Computed values

Formula; System; Method; Result
an isolated pair of neutral Mn and W atoms; lowest electronic state found, spin-unrestricted; scalar-relativistic r²SCAN; "expectation value of S² (1.3 Å apart) 0.76; expectation value of S² (1.4 Å apart) 0.78; expectation value of S² (1.5 Å apart) 0.79; expectation value of S² (1.6 Å apart) 0.91; expectation value of S² (1.8 Å apart) 2.42; expectation value of S² (2 Å apart) 3.55"
pair of neutral C and Y atoms in vacuum; lowest-lying state found, unrestricted orbitals; scalar-relativistic r²SCAN; "expectation value of S² (0.9 Å apart) 0.75; expectation value of S² (1 Å apart) 0.75; expectation value of S² (1.1 Å apart) 0.75; expectation value of S² (1.2 Å apart) 0.75; expectation value of S² (1.3 Å apart) 0.75; expectation value of S² (1.4 Å apart) 0.75"
an isolated pair of neutral Al and W atoms; lowest electronic state found, spin-unrestricted; scalar-relativistic r²SCAN; "expectation value of S² (1.2 Å apart) 3.77; expectation value of S² (1.3 Å apart) 3.77; expectation value of S² (1.4 Å apart) 3.77; expectation value of S² (1.5 Å apart) 3.77; expectation value of S² (1.6 Å apart) 3.78; expectation value of S² (1.8 Å apart) 3.80"
pair of neutral In and Pb atoms in vacuum; lowest-lying state found, unrestricted orbitals; scalar-relativistic r²SCAN; "expectation value of S² (1.5 Å apart) 0.76; expectation value of S² (1.6 Å apart) 0.76; expectation value of S² (1.8 Å apart) 0.76; expectation value of S² (2 Å apart) 0.76; expectation value of S² (2.2 Å apart) 3.76; expectation value of S² (2.4 Å apart) 3.76"
pair of neutral Cd and Cs atoms in vacuum; lowest-lying state found, unrestricted orbitals; scalar-relativistic r²SCAN; "expectation value of S² (2.4 Å apart) 0.76; expectation value of S² (2.6 Å apart) 0.76; expectation value of S² (2.8 Å apart) 0.76; expectation value of S² (3 Å apart) 0.75; expectation value of S² (3.25 Å apart) 0.75; expectation value of S² (3.5 Å apart) 0.75"
pair of neutral Ar and Tc atoms in vacuum; lowest-lying state found, unrestricted orbitals; scalar-relativistic r²SCAN; "expectation value of S² (2 Å apart) 8.77; expectation value of S² (2.2 Å apart) 8.77; expectation value of S² (2.4 Å apart) 8.77; expectation value of S² (2.6 Å apart) 8.77; expectation value of S² (2.8 Å apart) 8.76; expectation value of S² (3 Å apart) 8.76"
pair of neutral P and Ga atoms in vacuum; lowest-lying state found, unrestricted orbitals; scalar-relativistic r²SCAN; "expectation value of S² (1.8 Å apart) 2.01; expectation value of S² (2 Å apart) 2.01"
an isolated pair of neutral Mg and Se atoms; lowest electronic state found, spin-unrestricted; scalar-relativistic r²SCAN; "expectation value of S² (1.8 Å apart) 0.00; expectation value of S² (2 Å apart) 0.00; expectation value of S² (2.2 Å apart) 0.00"
pair of neutral Sc and Hf atoms in vacuum; lowest-lying state found, unrestricted orbitals; scalar-relativistic r²SCAN; "expectation value of S² (1.3 Å apart) 3.77; expectation value of S² (1.4 Å apart) 3.77; expectation value of S² (1.5 Å apart) 0.76; expectation value of S² (1.6 Å apart) 0.76; expectation value of S² (1.8 Å apart) 0.77; expectation value of S² (2 Å apart) 0.76"
an isolated pair of neutral Sn atoms; lowest electronic state found, spin-unrestricted; scalar-relativistic r²SCAN; "expectation value of S² (0.8 Å apart) 2.01; expectation value of S² (0.9 Å apart) 0.59; expectation value of S² (1 Å apart) 0.00; expectation value of S² (1.1 Å apart) 0.00; expectation value of S² (1.2 Å apart) 0.00; expectation value of S² (1.3 Å apart) 0.00"
an isolated pair of neutral C and Cs atoms; lowest electronic state found, spin-unrestricted; scalar-relativistic r²SCAN; "expectation value of S² (1.6 Å apart) 0.76; expectation value of S² (1.8 Å apart) 0.76; expectation value of S² (2 Å apart) 3.76; expectation value of S² (2.2 Å apart) 3.76"
pair of neutral Be and La atoms in vacuum; lowest-lying state found, unrestricted orbitals; scalar-relativistic r²SCAN; "expectation value of S² (1.5 Å apart) 0.78; expectation value of S² (1.6 Å apart) 0.79; expectation value of S² (1.8 Å apart) 1.09; expectation value of S² (2 Å apart) 3.99; expectation value of S² (2.2 Å apart) 3.98; expectation value of S² (2.4 Å apart) 3.91"
an isolated pair of neutral Ca and Ru atoms; lowest electronic state found, spin-unrestricted; scalar-relativistic r²SCAN; "expectation value of S² (1.2 Å apart) 0.00; expectation value of S² (1.3 Å apart) 0.00; expectation value of S² (1.4 Å apart) 0.00; expectation value of S² (1.5 Å apart) 0.00; expectation value of S² (1.6 Å apart) 0.00; expectation value of S² (1.8 Å apart) 2.01"
an isolated pair of neutral Ne and Y atoms; lowest electronic state found, spin-unrestricted; scalar-relativistic r²SCAN; "expectation value of S² (3 Å apart) 1.20; expectation value of S² (3.25 Å apart) 1.20"
pair of neutral K and Au atoms in vacuum; lowest-lying state found, unrestricted orbitals; scalar-relativistic r²SCAN; "expectation value of S² (1.3 Å apart) 0.00; expectation value of S² (1.4 Å apart) 0.00; expectation value of S² (1.5 Å apart) 0.00; expectation value of S² (1.6 Å apart) 0.00; expectation value of S² (1.8 Å apart) 0.00; expectation value of S² (2 Å apart) 0.00"
pair of neutral V and I atoms in vacuum; lowest-lying state found, unrestricted orbitals; scalar-relativistic r²SCAN; "expectation value of S² (0.7 Å apart) 2.01; expectation value of S² (0.8 Å apart) 2.01; expectation value of S² (0.9 Å apart) 2.00; expectation value of S² (1 Å apart) 2.01; expectation value of S² (1.1 Å apart) 6.01; expectation value of S² (1.2 Å apart) 6.08"
an isolated pair of neutral Sc and I atoms; lowest electronic state found, spin-unrestricted; scalar-relativistic r²SCAN; "expectation value of S² (1.2 Å apart) 6.01; expectation value of S² (1.3 Å apart) 2.19; expectation value of S² (1.4 Å apart) 2.01; expectation value of S² (1.5 Å apart) 2.01; expectation value of S² (1.6 Å apart) 2.01; expectation value of S² (1.8 Å apart) 0.00"
pair of neutral I and Cs atoms in vacuum; lowest-lying state found, unrestricted orbitals; scalar-relativistic r²SCAN; "expectation value of S² (2.4 Å apart) 0.00; expectation value of S² (2.6 Å apart) 0.00; expectation value of S² (2.8 Å apart) 0.00"
pair of neutral Mg and Pd atoms in vacuum; lowest-lying state found, unrestricted orbitals; scalar-relativistic r²SCAN; "expectation value of S² (0.2 Å apart) 2.03; expectation value of S² (0.25 Å apart) 2.02; expectation value of S² (0.3 Å apart) 2.02; expectation value of S² (0.35 Å apart) 2.02; expectation value of S² (0.4 Å apart) 2.01; expectation value of S² (0.45 Å apart) 2.01"
pair of neutral Sn and Tl atoms in vacuum; lowest-lying state found, unrestricted orbitals; scalar-relativistic r²SCAN; "expectation value of S² (0.9 Å apart) 0.75; expectation value of S² (1 Å apart) 0.75; expectation value of S² (1.1 Å apart) 0.76; expectation value of S² (1.2 Å apart) 0.76; expectation value of S² (1.3 Å apart) 0.76; expectation value of S² (1.4 Å apart) 0.76"
pair of neutral Zn and In atoms in vacuum; lowest-lying state found, unrestricted orbitals; scalar-relativistic r²SCAN; "expectation value of S² (1.3 Å apart) 3.76; expectation value of S² (1.4 Å apart) 3.76; expectation value of S² (1.5 Å apart) 3.76; expectation value of S² (1.6 Å apart) 0.76; expectation value of S² (1.8 Å apart) 0.76; expectation value of S² (2 Å apart) 0.76"
pair of neutral Ar and Rb atoms in vacuum; lowest-lying state found, unrestricted orbitals; scalar-relativistic r²SCAN; "expectation value of S² (0.5 Å apart) 0.75; expectation value of S² (0.6 Å apart) 0.75; expectation value of S² (0.7 Å apart) 0.75; expectation value of S² (0.8 Å apart) 0.75; expectation value of S² (0.9 Å apart) 0.75; expectation value of S² (1 Å apart) 3.75"
an isolated pair of neutral Rb and Zr atoms; lowest electronic state found, spin-unrestricted; scalar-relativistic r²SCAN; "expectation value of S² (0.7 Å apart) 3.76; expectation value of S² (0.8 Å apart) 3.76; expectation value of S² (0.9 Å apart) 3.76; expectation value of S² (1 Å apart) 3.76; expectation value of S² (1.1 Å apart) 0.76; expectation value of S² (1.2 Å apart) 0.75"
pair of neutral Al and Os atoms in vacuum; lowest-lying state found, unrestricted orbitals; scalar-relativistic r²SCAN; "expectation value of S² (0.6 Å apart) 0.76; expectation value of S² (0.7 Å apart) 0.93; expectation value of S² (0.8 Å apart) 0.81; expectation value of S² (0.9 Å apart) 0.77; expectation value of S² (1 Å apart) 0.76; expectation value of S² (1.1 Å apart) 0.76"
pair of neutral Se and Sn atoms in vacuum; lowest-lying state found, unrestricted orbitals; scalar-relativistic r²SCAN; expectation value of S² (2.2 Å apart) 0.00
pair of neutral Ge and Bi atoms in vacuum; lowest-lying state found, unrestricted orbitals; scalar-relativistic r²SCAN; "expectation value of S² (0.8 Å apart) 0.76; expectation value of S² (0.9 Å apart) 0.75; expectation value of S² (1 Å apart) 0.75; expectation value of S² (1.1 Å apart) 0.75; expectation value of S² (1.2 Å apart) 0.75; expectation value of S² (1.3 Å apart) 0.75"
pair of neutral Na and Ba atoms in vacuum; lowest-lying state found, unrestricted orbitals; scalar-relativistic r²SCAN; "expectation value of S² (1.8 Å apart) 1.02; expectation value of S² (2 Å apart) 1.02; expectation value of S² (2.2 Å apart) 1.03; expectation value of S² (2.4 Å apart) 1.02; expectation value of S² (2.6 Å apart) 1.00; expectation value of S² (2.8 Å apart) 0.97"
an isolated pair of neutral Cu and In atoms; lowest electronic state found, spin-unrestricted; scalar-relativistic r²SCAN; "expectation value of S² (0.7 Å apart) 2.01; expectation value of S² (0.8 Å apart) 2.01; expectation value of S² (0.9 Å apart) 2.02; expectation value of S² (1 Å apart) 2.02; expectation value of S² (1.1 Å apart) 2.04; expectation value of S² (1.2 Å apart) 2.03"
pair of neutral Ru and Bi atoms in vacuum; lowest-lying state found, unrestricted orbitals; scalar-relativistic r²SCAN; "expectation value of S² (0.4 Å apart) 0.76; expectation value of S² (0.45 Å apart) 0.75; expectation value of S² (0.5 Å apart) 0.75; expectation value of S² (0.6 Å apart) 0.75; expectation value of S² (0.7 Å apart) 0.77; expectation value of S² (0.8 Å apart) 0.76"
pair of neutral Cl and Lu atoms in vacuum; lowest-lying state found, unrestricted orbitals; scalar-relativistic r²SCAN; "expectation value of S² (1.3 Å apart) 0.00; expectation value of S² (1.4 Å apart) 0.00; expectation value of S² (1.5 Å apart) 0.00; expectation value of S² (1.6 Å apart) 0.00; expectation value of S² (1.8 Å apart) 0.00; expectation value of S² (2 Å apart) 0.00"
pair of neutral H and Co atoms in vacuum; lowest-lying state found, unrestricted orbitals; scalar-relativistic r²SCAN; "expectation value of S² (0.05 Å apart) 2.00; expectation value of S² (0.07 Å apart) 2.00; expectation value of S² (0.1 Å apart) 2.00; expectation value of S² (0.125 Å apart) 2.00; expectation value of S² (0.15 Å apart) 2.00; expectation value of S² (0.2 Å apart) 2.00"
pair of neutral Hf and Os atoms in vacuum; lowest-lying state found, unrestricted orbitals; scalar-relativistic r²SCAN; "expectation value of S² (1.6 Å apart) 0.12; expectation value of S² (1.8 Å apart) 0.00; expectation value of S² (2 Å apart) 0.07"